Computed values

DFT (r2SCAN) gives trigonal Ir2MoTi3 (01-14) (space group P-3m1, no. 164) a work function of 3.81 eV.

r2SCAN+rVV10 predicts that rhombohedral Sb4As3 (0001) (space group R-3m, no. 166) has a work function of 4.18 eV.

DFT (r2SCAN) predicts that tetragonal Rh4Mg3As (114) (space group I4/mmm, no. 139) has a work function of 4.22 eV.

DFT (r2SCAN) predicts that tetragonal GaCoNdH (102) (space group P4/nmm, no. 129) has a work function of 3.78 eV.

DFT (r2SCAN) predicts that hexagonal Pb3Sc5 (0001) (space group P6_3/mcm, no. 193) has a work function of 2.94 eV.

r2SCAN+rVV10 gives monoclinic Bi4Mg2Ba3 (001) (space group C2/m, no. 12) a work function of 3.33 eV.

DFT (r2SCAN) gives tetragonal Ga8RuSc2 (113) (space group P4/mmm, no. 123) a work function of 4.34 eV.

DFT (r2SCAN) predicts that tetragonal Pt3Sc4Li (101) (space group I4/mmm, no. 139) has a work function of 3.02 eV.

r2SCAN+rVV10 gives monoclinic YLa2O3 (130) (space group C2/m, no. 12) a work function of 2.82 eV.

DFT (r2SCAN) predicts that monoclinic NiMoWP3 (201) (space group C2/m, no. 12) (treated as non-magnetic) has a work function of 4.88 eV.

DFT (r2SCAN) gives a (100)-oriented surface of cubic lead (Pb) (space group Fm-3m, no. 225) a work function of 3.91 eV. Experiment gives the (100) surface of Pb (Fm-3m) a work function of 4.01 eV ((100) face).

DFT (r2SCAN) predicts that B2 RhSc (110) (space group Pm-3m, no. 221) has a work function of 3.98 eV.

DFT (r2SCAN) gives tetragonal Au4Cu3Mg (114) (space group I4/mmm, no. 139) a work function of 4.70 eV.

DFT (r2SCAN) gives hexagonal OsV3Ta2 (21-30) (space group P6_3/mmc, no. 194) a work function of 4.15 eV.

DFT (r2SCAN) predicts that the (013) surface of Ti3Tc (space group Immm) has a work function of 3.66 eV.

DFT (r2SCAN) gives orthorhombic NbZr2C3 (203) (space group Pnma, no. 62) a work function of 3.52 eV.

DFT (r2SCAN) predicts that orthorhombic NbScP (101) (space group Pnma, no. 62) has a work function of 3.52 eV.

DFT (r2SCAN) gives a (20-25)-oriented surface of rhombohedral molybdenum triboride (MoB3) (space group R-3m, no. 166) a work function of 4.88 eV.

DFT (r2SCAN) gives the (201) surface of BiPdS (space group P213) a work function of 4.62 eV.

DFT (r2SCAN) predicts that monoclinic Nb2S (001) (space group C2/m, no. 12) has a work function of 3.61 eV.

DFT (r2SCAN) gives the (112) surface of Sc2CoGa8 (space group P4/mmm) (no spin) a work function of 4.20 eV.

r2SCAN+D4 predicts that the (041) surface of NbTe5 (space group Cmcm) has a work function of 4.38 eV.

DFT (r2SCAN) predicts that orthorhombic NiSi2P3 (010) (space group Imm2, no. 44) (treated as non-magnetic) has a work function of 5.60 eV.

DFT (r2SCAN) predicts that the (001) surface of PrNiSi2 (space group Cmcm) (no spin) has a work function of 3.88 eV.

DFT (r2SCAN) predicts that tetragonal TaTi4Ge3 (411) (space group I4/mcm, no. 140) has a work function of 3.96 eV.

DFT (r2SCAN) predicts that orthorhombic ReHf3 (001) (space group Immm, no. 71) has a work function of 2.77 eV.

r2SCAN+rVV10 gives monoclinic Sb3Te2Se2 (20-1) (space group C2/m, no. 12) a work function of 4.13 eV.

RPBE predicts that hexagonal Sn3AgPd5 (11-20) (space group P6_3/mcm, no. 193) has a work function of 4.40 eV.

DFT (r2SCAN) predicts that tetragonal CdPr2Si2 (210) (space group P4/mbm, no. 127) has a work function of 3.85 eV.

RPBE predicts that hexagonal Sn6Mn6Zr (0001) (space group P6/mmm, no. 191) has a work function of 4.48 eV.

DFT (r2SCAN) predicts that rhombohedral RuNb4 (01-12) (space group R-3m, no. 166) has a work function of 3.57 eV.

DFT (r2SCAN) predicts that orthorhombic Cu4Sr3Ge4 (011) (space group Immm, no. 71) has a work function of 2.46 eV.